## ordered Hf0.5Zr0.5N (R-3m, #166), (10-10)-oriented surface, slab thickness = 3.7 Å
PBEsol results
E_surf: 2.87 J m-2

## rhodium platinum oxide (RhPtO4) (Cmmm, #65), (010)-oriented surface, slab thickness = 9.6 Å
PET-OMat-S (machine-learned potential) results
E_surf: 0.99 J m-2

## InGaSb2 (Pmn21), (100) surface, 8.8 Å film
LDA results
E_surf: 0.49 J m-2

## Zn3S2Se (Imm2, #44), (100)-oriented surface, slab thickness = 5.8 Å
PBE+D4 results
remark: doubtful: it includes the strain energy of another functional's geometry
E_surf: 0.64 J m-2

## magnesium mercury zinc telluride (MgHg3ZnTe5) (Imm2, #44), (100)-oriented surface, slab thickness = 9.1 Å
r2SCAN results
remark: doubtful: it includes the strain energy of another functional's geometry
E_surf: 0.21 J m-2

## intermetallic Mn3Ir (P63/mmc, #194), (0001)-oriented surface, slab thickness = 8.0 Å
WC results
remark: doubtful: it includes the strain energy of another functional's geometry
E_surf: 3.01 J m-2

## magnesium cadmium zinc oxide (Mg2CdZnO4) (R3m, #160), (11-20)-oriented surface, slab thickness = 6.2 Å
MACE-MPA-0+D3(BJ) (machine-learned potential) results
E_surf: 1.77 J m-2

## tungsten aluminum nitride (WAlN2) (P3m1, #156), (11-20)-oriented surface, slab thickness = 5.9 Å
AM05 results
remark: doubtful: it includes the strain energy of another functional's geometry
E_surf: 1.54 J m-2

## intermetallic PtAu (P-6m2, #187), (11-20)-oriented surface, slab thickness = 6.9 Å
LDA results
E_surf: 2.21 J m-2

## intermetallic SrIn2Al2 (Imm2, #44), (100)-oriented surface, slab thickness = 7.1 Å
PET-OMat-S (machine-learned potential) results
E_surf: 0.56 J m-2

## B2 RuTi (Pm-3m), (110) surface, 6.5 Å film
PBE results
E_surf: 2.58 J m-2

## Ga2NP (R3m, #160), (11-20)-oriented surface, slab thickness = 3.5 Å
vdW-DF-cx results
remark: doubtful: it includes the strain energy of another functional's geometry
E_surf: 0.66 J m-2

## Cd2PCl (P3m1, #156), (11-20)-oriented surface, slab thickness = 8.6 Å
r2SCAN results
E_surf: 0.24 J m-2

## intermetallic CuAl4 (Immm, #71), (001)-oriented surface, slab thickness = 21.1 Å
PET-MAD-S 1.6 (machine-learned potential) results
E_surf: 1.18 J m-2

## indium gallium aluminum arsenide (In2GaAl2As5) (R3m, #160), (11-20)-oriented surface, slab thickness = 4.1 Å
PET-OMat-S (machine-learned potential) results
E_surf: 0.44 J m-2

## strontium platinum arsenide (SrPtAs) (P63/mmc, #194), (11-20)-oriented surface, slab thickness = 8.6 Å
PBE results
E_surf: 0.85 J m-2